First-principles data

cubic aluminum (Fm$\bar{3}$m), Mg_Al + O_i defect complex, supercell with 108 lattice sites
functional: r²SCAN
Mg–O distance in the lowest-energy configuration found: 1.96 Å

gaseous Mg(OH)(OiPr)⁻, doublet, anion of: hydroxo(isopropoxo)magnesium
functional: ωB97X-D3(BJ)
r(Mg-O) (center to ligand): 1.884 Å
angle O-Mg-O: 119 °

gaseous Mg(OAc)⁻, singlet, anion of: (acetato)magnesium
functional: ωB97X-D3(BJ)
r(Mg-O) (center to ligand): 2.226 Å
angle O-Mg-O: 60 °